Calculated properties

r2SCAN+rVV10 run on amorphous SiO2 with 4.1 OH per nm², reaction [C2H3O2]* + Hf(MeCp)2Me2 → Me* + [C2H3O2]Hf(MeCp)2Me (Hf(MeCp)2Me2 = dimethylbis(methylcyclopentadienyl)hafnium) at a full inhibitor layer of acetic acid (bound by AcOH + OH* → C2H3O2* + H2O; 3.4 per nm²), 1.45 nm² cell (remark: not checked against measurements; one patch of a glass that a learned potential made; the separated products may be too high; the slab has a lower form) finished: reaction energy between isolated reactants and isolated products = -0.32 eV
transition-state theory on rev-vdW-DF2//r2SCAN+rVV10 run on hydroxyl-covered α-Al2O3(0001) surface bearing 15.3 bridging OH groups nm⁻², reaction O-SiMe3* + NH3 → O-H* + SiMe3(NH2) (inhibitor's displacement; following O-H* + SiMe3(NMe2) → O-SiMe3* + HNMe2; the grafted Si is bonded to one O of the surface), slab model with a 1.37 nm² lateral cell (remark: not checked against measurements) finished: log10 k (s⁻¹) for barrier crossing from the adsorbed state, 300 °C = -6.8, log10 k (s⁻¹) for barrier crossing from the adsorbed state, 400 °C = -4.1
CCSD(T)//ωB97X-D3(BJ) run on the gas-phase dissociative ionization e⁻ + ZrCl3(NH2) → ZrCl2(NH2) + Cl⁺ + 2 e⁻ (remark: not checked against measurements) finished: reaction threshold energy from thermochemistry at 0 K = 17.85 eV
r2SCAN + one-dimensional multiphonon theory with HSE06 coupling run on Si2N2O (Cmc21), interstitial H, net spin 0 μB at charge +1 and 1 μB at charge 0 (remark: a lower electronic state was found; one charge is never the lowest (negative U); one vibration describes it poorly; from an extrapolated curve; other routes probably dominate; such values missed their lab check badly, and real capture can be far faster) finished: electron trapping cross-section at 300 K, direct multiphonon mechanism, trap charge +1 before capture = 1.4e-15 cm²
harmonic transition-state theory on rev-vdW-DF2 run on surface reaction MoF* + H* → Mo* + HF* on the Si-terminated tetragonal MoSi2(112) surface (remark: this method missed its lab check on barriers; the saddle is only one stage's, and another may be higher; DFT didn't follow the whole path) finished: log₁₀(k1/s⁻¹), forward step, per site with θ = 1 for each adsorbed reactant, T = 200 °C = -8.8, log₁₀(k1/s⁻¹), forward step, per site with θ = 1 for each adsorbed reactant, T = 300 °C = -4.9, log₁₀(k1/s⁻¹), forward step, per site with θ = 1 for each adsorbed reactant, T = 400 °C = -2.1, common logarithm of the rate constant of the back reaction in s⁻¹ per site, at 300 °C and unit coverages = 12.4
r2SCAN on r2SCAN+rVV10 geometries run on free-standing (-111) slab of monoclinic (P21/c) HfO2 with 5 cation layers, 3 H2O(ads) per side per cell, cell area 44 Å² (remark: the same calculation in r2SCAN+rVV10 missed its lab check) finished: surface energy (mean of both faces, relative to the crystal and free H2O at 0 K) = -0.14 J m-2, average adsorption energy E_ads per H2O molecule, referenced to the clean slab (negative if favourable) = -1.273 eV
RPBE on rescaled r2SCAN geometries run on one nitrogen atom introduced into the amorphous Ta36Si14N50 structure, in one cell, at the most stable site, with nearby atoms Si 1.76, Ta 2.03, Ta 2.10, Ta 2.25 Å away, without zero-point energy (remark: not checked against measurements; the glass itself settled at a site, which makes this unsure; a learned potential made the glass) finished: lowest site solution energy per atom referenced to gaseous N2 = -1.09 eV
LAK with a full core hole on r2SCAN geometries run on amorphous In-Zn-O with In:Zn = 1:1, O atom (neighbours In at 2.07 Å (which has 5 O), Zn at 2.12 Å (4 O), In at 2.21 Å (6 O), In at 2.55 Å (5 O); 2.93 Å from the defect) at an O vacancy (charge +2; the missing O was bonded to 3 In; nearest metals In at 1.9 Å, In at 2.1 Å, In at 2.6 Å, Zn at 2.9 Å and Zn at 3.3 Å) (remark: such values missed their lab check; a learned potential made the glass) finished: O K-edge NEXAFS onset shift referenced to the same atom without the defect = -0.31 eV, centre-of-gravity shift of the O K-edge absorption spectrum with respect to the same atom in the defect-free cell = -0.12 eV